crystal & space group & theory & result \\
\hline
Eu2Mo4O15 & P-1 & DFT (r2SCAN) & first-neighbor distance r(Mo–O) 1.72 angstrom; first-neighbor distance r(Eu–O) 2.30 angstrom \\
Pr$_2$Ni$_3$Ge$_5$ & #72 & DFT (r2SCAN) & first-neighbor distance r(Ni–Ge) 2.37 angstrom; first-neighbor distance r(Pr–Ge) 2.97 angstrom \\
Ti$_3$Si & #82 & DFT (r2SCAN) & first-neighbor distance r(Ti–Si) 2.56 angstrom \\
Ra$_2$YbTaO$_6$ & #225 & DFT (r2SCAN) & first-neighbor distance r(Ta–O) 2.01 angstrom; first-neighbor distance r(Yb–O) 2.24 angstrom; first-neighbor distance r(Ra–O) 3.00 angstrom \\
KAu$_2$O$_4$ & #88 & DFT (r2SCAN) & first-neighbor distance r(Au–O) 1.97 angstrom; first-neighbor distance r(K–O) 2.78 angstrom \\
KTi2Br6 & C2/m & r2SCAN+U+rVV10 & first-neighbor distance r(Ti–Br) 2.61 angstrom; first-neighbor distance r(K–Br) 3.20 angstrom \\
KNp4O12 & C2/m & r2SCAN+U & first-neighbor distance r(Np–O) 1.87 angstrom; first-neighbor distance r(K–O) 2.89 angstrom \\
VWIrPt & #47 & DFT (r2SCAN) & first-neighbor distance r(Ir–Pt) 2.72 angstrom; first-neighbor distance r(V–W) 2.72 angstrom \\
scheelite-type potassium tetraoxoruthenate(VII) & - & DFT (r2SCAN) & first-neighbor distance r(Ru–O) 1.72 angstrom; first-neighbor distance r(K–O) 2.79 angstrom \\
Ba$_3$Pd$_6$Sb$_2$As & #164 & r2SCAN+rVV10 & first-neighbor distance r(Pd–As) 2.39 angstrom; first-neighbor distance r(Pd–Sb) 2.63 angstrom; first-neighbor distance r(Ba–Pd) 3.27 angstrom \\
Na$_3$Y$_2$ScTe$_6$ & #12 & r2SCAN+rVV10 & first-neighbor distance r(Sc–Te) 2.97 angstrom; first-neighbor distance r(Y–Te) 3.07 angstrom; first-neighbor distance r(Na–Te) 3.17 angstrom \\
YCu$_2$Ge & #63 & DFT (r2SCAN) & nearest-neighbour Cu–Cu distance 2.45 angstrom; first-neighbor distance r(Cu–Ge) 2.54 angstrom; first-neighbor distance r(Y–Cu) 2.91 angstrom \\
TiNbMoAl & P4mm & DFT (r2SCAN) & first-neighbor distance r(Ti–Mo) 2.72 angstrom; first-neighbor distance r(Nb–Mo) 2.75 angstrom; first-neighbor distance r(Ti–Al) 2.80 angstrom \\
Sc$_8$GaS$_4$ & #87 & DFT (r2SCAN) & first-neighbor distance r(Sc–S) 2.50 angstrom; first-neighbor distance r(Sc–Ga) 3.02 angstrom \\
Cu6TiNbTe8 & P-4m2 & r2SCAN+rVV10 & first-neighbor distance r(Cu–Te) 2.58 angstrom; first-neighbor distance r(Ti–Te) 2.64 angstrom; first-neighbor distance r(Nb–Te) 2.65 angstrom \\
Ag$_3$InGa$_8$Se$_{14}$ & #8 & r2SCAN+rVV10 & first-neighbor distance r(Ga–Se) 2.37 angstrom; first-neighbor distance r(Ag–Se) 2.58 angstrom; first-neighbor distance r(In–Se) 3.37 angstrom \\
KCu2MnCl6 & C2/c & r2SCAN+U+rVV10 & first-neighbor distance r(Cu–Cl) 2.24 angstrom; first-neighbor distance r(Mn–Cl) 2.33 angstrom; first-neighbor distance r(K–Cl) 3.00 angstrom \\
Ca$_2$La$_2$PdPt$_2$ & #12 & DFT (r2SCAN) & first-neighbor distance r(La–Pd) 2.94 angstrom; first-neighbor distance r(Ca–Pd) 2.97 angstrom; nearest-neighbour Pt–Pt distance 2.97 angstrom \\
Rb$_3$HClF & #11 & r2SCAN+rVV10 & first-neighbor distance r(Rb–F) 2.69 angstrom; first-neighbor distance r(Rb–H) 3.00 angstrom; first-neighbor distance r(Rb–Cl) 3.28 angstrom \\
Na$_3$Li$_2$Co$_3$N$_3$ & #189 & DFT (r2SCAN) & first-neighbor distance r(Co–N) 1.75 angstrom; first-neighbor distance r(Li–N) 2.21 angstrom; first-neighbor distance r(Na–N) 2.49 angstrom \\
CaLaGa & #63 & DFT (r2SCAN) & nearest-neighbour Ga–Ga distance 2.63 angstrom; first-neighbor distance r(Ca–Ga) 3.21 angstrom; first-neighbor distance r(La–Ga) 3.23 angstrom \\
ordered Cs$_{0.5}$K$_{0.5}$Cl & #166 & r2SCAN+rVV10 & first-neighbor distance r(K–Cl) 3.16 angstrom; first-neighbor distance r(Cs–Cl) 3.42 angstrom \\
ThReBr & #164 & r2SCAN+rVV10 & nearest-neighbour Re–Re distance 2.49 angstrom; first-neighbor distance r(Th–Re) 3.00 angstrom; first-neighbor distance r(Th–Br) 3.13 angstrom \\
Y2GeSe & R-3m & r2SCAN+rVV10 & first-neighbor distance r(Y–Ge) 2.86 angstrom; first-neighbor distance r(Y–Se) 2.97 angstrom \\
PmRhH$_6$ & #166 & DFT (r2SCAN) & first-neighbor distance r(Rh–H) 1.63 angstrom; first-neighbor distance r(Pm–H) 2.50 angstrom \\
BiNiSe & P3m1 & r2SCAN+rVV10 & first-neighbor distance r(Ni–Se) 2.38 angstrom; first-neighbor distance r(Bi–Ni) 2.64 angstrom \\
LiCa2AlSi2 & Ibam & DFT (r2SCAN) & first-neighbor distance r(Al–Si) 2.57 angstrom; first-neighbor distance r(Li–Si) 2.68 angstrom; first-neighbor distance r(Ca–Si) 3.08 angstrom \\
CaTcF$_6$ & #148 & DFT (r2SCAN) & first-neighbor distance r(Tc–F) 1.94 angstrom; first-neighbor distance r(Ca–F) 2.25 angstrom \\
SrPd$_3$Bi$_3$ & #176 & r2SCAN+rVV10 & first-neighbor distance r(Pd–Bi) 2.74 angstrom; first-neighbor distance r(Sr–Pd) 3.24 angstrom \\
Ti$_2$MnCo$_3$ & #194 & DFT (r2SCAN) & nearest-neighbour Co–Co distance 2.34 angstrom; first-neighbor distance r(Mn–Co) 2.38 angstrom; first-neighbor distance r(Ti–Co) 2.69 angstrom \\
Ca$_3$Pd$_4$Al$_2$ & #12 & DFT (r2SCAN) & first-neighbor distance r(Pd–Al) 2.50 angstrom; first-neighbor distance r(Ca–Pd) 2.95 angstrom \\
RbLiNpSe$_3$ & #63 & r2SCAN+rVV10 & first-neighbor distance r(Li–Se) 2.51 angstrom; first-neighbor distance r(Np–Se) 2.84 angstrom; first-neighbor distance r(Rb–Se) 3.44 angstrom \\